compound	space group	case	functional	remark	substitution energy [eV]
Ag₂SnTe₃	Cc	selenium replacing tellurium (site 3 of 3), on 1 of 18 sublattice sites	DFT-LDA	-	-0.2
Ba₂MgAu₄Si₃	P4̄m2	aluminum replacing silicon (4-fold site), on 1 of 12 sublattice sites	r2SCAN+D3(BJ)	-	-0.3
NbPt12Al3	P4/mmm	Si substituting for Al (site 2 of 2), 1 in 6	GGA-PBEsol	-	1.3
Ca2MgZn4Ge3	P-4m2	Ag substituting for Mg, 1 in 4	PET-MAD-S 1.6 (machine-learned potential)	-	0.1
Pt₂Ni₂GeSi	P4mm	palladium replacing nickel, on 1 of 8 sublattice sites	MACE-MPA-0 (machine-learned potential)	-	0.2
Sr₃InO	Pm3̄m	cadmium replacing indium, on 1 of 8 sublattice sites	PET-OMat-S (machine-learned potential)	-	0.5
β-InSe	P63/mmc	Sn substituting for Se, 1 in 16	DFT-LDA	doubtful: it includes the strain energy of another functional's geometry	2.6
Zr₃Au₂In	P4/mmm	tungsten replacing zirconium (next to 4 Au, 4 In and 4 Zr), on 1 of 12 sublattice sites	GGA-PBEsol	doubtful	2.2
yttrium orthovanadate	I4₁/amd	scandium replacing yttrium, on 1 of 6 sublattice sites	r²SCAN	-	1.2
SrNi2Si2N	I4/mmm	Ca substituting for Sr, 1 in 5	GGA-PBEsol	-	0.0
ordered YTe₀.₅Se₀.₅	P6₃/mmc	sulfur replacing selenium, on 1 of 8 sublattice sites	GGA-PBEsol	-	-0.6
LaCo₃CuC	P6/mmm	phosphorus replacing carbon, on 1 of 6 sublattice sites	r²SCAN	-	-1.0